DFT results

We ran HSE06 on interstitial Co in amorphous ZrO2 (remark: this method missed its lab check; a learned potential made the glass; often inside a band) and found that its spread (1σ) across sites of the vertical defect level above E_v for charge +2 to +3 is 0.35 eV.